Simulation summary

Ni2Pt (space group No. 164) (constrained to the Ir2Pt lattice) was studied in r2SCAN+SOC, where its magnetization M equals 0.6 μB/atom.
Within r2SCAN, Ca2BiPO6 (space group No. 36) is found to have an E_form of -2.7 eV/atom.
Within r2SCAN, Sb3NbO7 (space group No. 20) is found to have a hole effective mass (harmonic mean over directions) of 0.919 m₀.
Within SCAN, ZrTiTa2N4 (space group No. 25) is found to have an average volume per atom of 11 A^3/atom.
Sc2TiZnN (space group No. 123) (uniaxial strain ∥ [001]: -4.5%) was studied in r2SCAN, where its average volume per atom equals 15 A^3/atom.
Experiment gives WO3 (P21/c) an electron mass of 0.9 m_e (298 K, approximate value). hexagonal WO3 (space group No. 191) was studied in r2SCAN, where its effective mass of electrons equals 0.28 m₀.
Experimentally, PbSnS2 (Pnma) has an optical gap of 1.05 eV. Within rev-vdW-DF2, PbSnS2 (space group No. 38) is found to have a calculated bandgap of 0.7 eV.
Rh4CuZnGa2 (space group P4/mmm) was studied in BLYP, where its calculated bandgap equals 0.0 eV.
hunchunite (Au2Pb) (biaxial ε_∥ = -1%, (001) plane) was studied in r2SCAN, where its minimum optical phonon frequency ω_min at the Γ point (imaginary modes negative) equals -26.73 1/cm.
Zr5BSn3 (space group No. 193) (uniaxial strain ∥ [1-100]: -0.5%) was studied in r2SCAN, where its a-axis length equals 8.523 angstrom, its cell length c equals 5.837 angstrom, its theoretical density equals 7.421 g/cc, its average nearest-neighbor distance equals 2.719 angstrom, its shortest bond length from Sn to its first coordination sphere equals 2.954 angstrom and its largest Sn–ligand distance in the first coordination shell equals 3.712 angstrom.
Li2NiBr5 (space group Cm) (+0.8% biaxial strain in the (010) plane) was studied in r2SCAN, where its magnetization M equals 0.0 μB/atom.
Within rVV10, Cu3Al2InSe6 (space group No. 5) is found to have an E_form of -0.4 eV/atom.
Within PET-OMat-S (machine-learned potential), Cu8AgAu (space group No. 10) is found to have an average volume per atom of 13 A^3/atom.
Within HSE06, MgCd3S2Se2 (space group No. 42) is found to have a calculated bandgap of 2.2 eV.
La6SiC2I6 (space group No. 12) was studied in r2SCAN+D3(BJ) (remark: doubtful), where its hole effective mass (harmonic mean over directions) equals 2.233 m₀.
In experiments on Ta2O5 (phase not stated), the band gap is 3.9 eV. Within HSE06, B-Ta2O5 is found to have a calculated bandgap of 4.7 eV.
Pb2B2SiO7 (space group P-421m) (on the lattice of Ca2B2SiO7) was studied in HSE06, where its calculated bandgap equals 4.5 eV.
Sr2Mn4Si3Ge (space group No. 38) was studied in PBEsol, where its E_form equals -0.3 eV/atom.
Within rVV10, C5H5N3Te (space group No. 2) is found to have a hole effective mass (harmonic mean over directions) of 2.127 m₀.
Within rev-vdW-DF2, Ta4FeIr3 (space group I4/mmm) (on the lattice of Hf4FeIr3) is found to have a magnetization M of 0.2 μB/atom.
Within EAM (force field), Fe8Ag (space group I4/mmm) (-3.6% biaxial strain in the (001) plane) is found to have an average volume per atom of 12 A^3/atom.
Within r2SCAN, CaGaSn (space group No. 194) (pressure: 3 GPa) is found to have an average volume per atom of 24 A^3/atom.
CrFeSi2 (space group Fm-3m) was studied in PBEsol, where its incompressibility equals 213 GPa.
Within HSE06, MnPdPtO6 (space group P-31c) (spins alternating (0001) planes) is found to have a magnetization M of 0.0 μB/atom.
Within r2SCAN, BaSrIn2Al2Te8 (space group No. 89) is found to have an E_form of -1.0 eV/atom.
Ti2MoSe2Te4 (space group P3m1) was studied in rVV10, where its E_form equals -0.5 eV/atom.
Within PET-OMAD-S (machine-learned potential), Sc4Sb2PTe (space group No. 123) (remark: without LO-TO splitting) is found to have a highest phonon wavenumber at q = 0 (without LO–TO splitting) of 260 1/cm.
In2Ti2O7 (space group C2/m) (+2% biaxial strain in the (001) plane, other dimensions held) was studied in HSE06, where its calculated minimum direct band gap equals 4.569 eV and its average in-plane stress (σ_xx + σ_yy)/2 (tensile > 0) equals 6.385 GPa.
Within HISS, TaNb6 (space group No. 139) is found to have a density of electronic states g(E) within roughly 0.2 eV on either side of the Fermi level of 1.126 states/eV per atom.
In2Ni3As (space group No. 166) was studied in r2SCAN+rVV10, where its density of electronic states g(E) within roughly 0.2 eV on either side of the Fermi level equals 0.437 states/eV per atom.
Zr4CrN5 (space group No. 166) (+3.6% axial strain along [0001] at fixed cross-section) was studied in PBEsol, where its spin polarization around the Fermi energy equals -16.84 % and its applied uniaxial stress (σ > 0 for tension) equals 14.08 GPa.
Within PBEsol+D3(BJ), SrSnO3 (space group No. 74) (uniaxial strain ∥ [010]: +3.6%) is found to have an effective mass of electrons of 0.35 m₀.